First-principles data

* Ni2CoGa (I4/mmm): PBE V/N 11.6 A^3/atom
* Na3ScCl6 (P4_2/mmc): r2SCAN+rVV10 magnetic moment 0.00 μB/atom
* LaPt2B (P6222): PBE magnetic moment 0.00 μB/atom
* NiOsO3(OH) (P2_1): a study of an altermagnet's splitting in HSE06 (with r2SCAN+U's k-mesh correction) (remark: from a coarse k-mesh) mean AM spin splitting at the HSE06 level 0.059 eV
* Sr2FeHfO6 (I-4c2): PBE+U largest atomic magnetic moment 3.21 Bohr magnetons, saturation magnetic polarisation Js 0.36 T, magnetic energy difference ΔE = E_other − EFM (lowest-energy other order) 1 meV per magnetic atom
* Li2BC (P3m1): r2SCAN magnetic moment 0.00 μB/atom
* Sr2CuH6 (Fm-3m): r2SCAN ΔHf -0.36 eV atom⁻¹
* Cs2MnCrS4 (C2): r2SCAN+rVV10 largest atomic magnetic moment 3.90 Bohr magnetons, saturation magnetic polarisation Js 0.00 T, magnetic energy difference ΔE = E_other − EFM (lowest-energy other order) -79 meV per magnetic atom
* BaFeNiAs2 (I-4m2), double counting: fixed, kelvin: 600: PBEsol+DMFT at 600 K with a fixed double counting magnetic-ion share of the DMFT DOS at the gap edge where that share is smaller (0 if gapless or if a wide band sets the gap) 0.0 %
* KLiNi2O4 (Cmcm): PBEsol+DMFT at 600 K proportion of states on the magnetic ions at that gap's poorer edge 0.0 %
* Co4O(PO4)2Cl (P-1): r2SCAN+U largest atomic magnetic moment 2.79 Bohr magnetons, saturation magnetic polarisation Js 0.12 T, magnetic energy difference ΔE = E_other − EFM (lowest-energy other order) -53 meV per magnetic atom
* CsRbS (F-43m): r2SCAN theoretical density 3.25 g/cc, decomposition energy ΔEd (compound minus competing phases) 22 meV per atom
* W2KrTe4 (P-3m1): r2SCAN+rVV10 ΔHf -0.07 eV atom⁻¹
* MgBeSi2N4 (Pc): PBE computed Eg 4.69 eV
* Ti7Mo2Al3 (I4/mmm): r2SCAN G 59 GPa, E-modulus 156 GPa
* 8H-SiC (P63mc): PBE ΔHf -0.20 eV atom⁻¹ [measured: SiC (cubic, F-43m): formation enthalpy -66.9 kJ/mol, or -0.347 eV/atom (298 K)]
* FeF2 (P-31m): r2SCAN+U computed Eg (direct) 2.68 eV
* Lu2TaN3I2 (R3m): HSE06 computed Eg 0.00 eV
* Li5NbO5 (I-4): r2SCANh ΔHf -2.42 eV atom⁻¹
* MnCoNiGe (F-43m): r2SCAN theoretical density 8.43 g/cc, E_coh per atom 4.41 eV atom⁻¹, DOS(EF) 0.25 per eV per atom
* Ta8Os3B6 (Cmmm): PBE ΔHf -0.62 eV atom⁻¹
* CsUS3 (P63/mmc): r2SCAN+rVV10 bulk elastic modulus 18 GPa
* YHF2 (P6_3/mmc): rev-vdW-DF2 computed Eg (direct) 5.09 eV
* PbTiMoO6 (P312): r2SCAN ΔHf -2.35 eV atom⁻¹